Computed values

According to DFT (PBE), LuScSi₂O₇ (C2, No. 5) has an effective mass of electrons of 2.22 mₑ. According to PET-OMAD-S (machine-learned potential), zinc-blende CdTe (-0.75% isotropic strain within the (001) plane) has a lowest ω_opt(Γ) (< 0 if imaginary) of 144.3 cm-1. At the HSE06@PBE level, In₂AlAs₃ (Cc, No. 9) (+2% biaxial strain in (010), no Poisson relaxation) shows a calculated direct gap E_g,dir of 0.706 eV. According to DFT (PBE), Pb₂Si₂Ge₃C (Fmm2, No. 42) (keeping the Sn₂Si₂Ge₃C lattice) has a calculated band gap of 0.00 eV. According to GFN1-xTB (tight binding), hcp Ir (P6₃/mmc, No. 194) (pressure: 10 GPa) (remark: without LO-TO splitting) has a highest phonon wavenumber at q = 0 (without LO–TO splitting) of 125 cm-1. According to PBE0@PBE, Pb2AlTaO6 (P4/mmm) has a calculated band gap of 3.53 eV. At the DFT (PBE) level, FeNi3CuAl3 (P4mm) shows a density of electronic states g(E) within roughly 0.2 eV on either side of the Fermi level of 0.518 states/eV per atom. At the MACE-MPA-0 (machine-learned potential) level, Mg₃Zr₃Tl₂ (Amm2, No. 38) (remark: without LO-TO splitting) shows a highest phonon wavenumber at q = 0 (without LO–TO splitting) of 228 cm-1.